First-principles data

| Formula | System | Functional | Remark | Result |
|---|---|---|---|---|
| As vacancy with added N near the Al2O3/Ga-terminated GaAs(001) interface | 1.7 Å into the GaAs from interface 1, the upper cation-terminated (001) face of GaAs against Al2O3 | HSE06 hybrid DFT | one site in one model; this method missed its lab check | A_iso(69Ga) of the atom with the highest spin population, q = -1 3817.4 MHz |
| LaF3(0001) | reaction La(dmae)2* + F* → La vacancy + LaF(dmae)2(g) (dmae = 2-dimethylaminoethoxide) at a top La atom (originally bonded to 9 F), 1.33 nm² cell | ωB97M-V//r2SCAN+rVV10 | not checked against measurements; a state may be metastable; crowded by its periodic images | energy required for desorption of the etch product 7.14 eV |
| gaseous CuCp(PMe3) | name: (cyclopentadienyl)(trimethylphosphine)copper | G0W0@ωB97X-D3(BJ)//ωB97X-D3(BJ) | not checked against measurements | electron binding energy of occupied level 19, numbered downward from the highest with degenerate levels taken together 25.8 eV |
| reaction CoCp(CO)2* → Co(cyclo[CCHCHCHCH])(CO)2* + H* on Co/Si-terminated CoSi(100) precovered with 2.6 N(CH3)2 per nm² | 1.56 nm² cell | RPBE//rev-vdW-DF2 | - | energy of the activated complex relative to the reactant in the gas phase 0.72 eV; transition-state energy relative to that on the clean surface, both referenced to the gas phase 1.17 eV |
| wurtzite AlN with Mg on 12.5% of the cation sites and W on 4.17% of the cation sites | stress-free, one quasi-random Al40Mg6W2N48 cell, uniform polarization reversal through the layered hexagonal structure | DFT-LDA | the same calculation in r2SCAN+rVV10 missed its lab check; real films switch at far lower fields | intrinsic Ec from the steepest slope of the path (forward) 16.5 MV/cm; intrinsic coercive field from max. dE/dP along the path, backward switching 17.0 MV/cm |
| excess Ti atom in non-crystalline Al2O3 | charge +3, mean over cells | HSE06 on r2SCAN geometries | not checked against measurements; a learned potential made the glass; a lower path may be missing | migration barrier over 10 Å from the lowest-energy site 4.15 eV |
| GaF3(01-12) at its fivefold site | reaction Ga(C2H5)2* + F* + C2H6(g) → Ga(C2H5)3* + HF(g) at a top Ga atom (originally bonded to 5 F), 2.01 nm² cell | ωB97M-V//r2SCAN+rVV10 | not checked against measurements; a state may be metastable | reaction energy of the ligand's uptake 1.79 eV |
| amorphous indium zinc oxide with an atomic In:Zn ratio of 1:2 | O atom (of a hydroxyl; neighbours Zn at 2.05 Å (which has 4 O), Zn at 2.10 Å (5 O), In at 2.30 Å (6 O); H at 0.969 Å; 0.97 Å from the defect) at interstitial H (charge +1; as a hydroxyl; nearest metals Zn at 2.4 Å, Zn at 2.5 Å, Zn at 2.6 Å, Zn at 2.7 Å and In at 2.7 Å) | r2SCAN meta-GGA | such values missed their lab check; a learned potential made the glass | ¹⁷O NMR quadrupolar coupling parameter C_Q -6.28 MHz; ηQ 0.46 |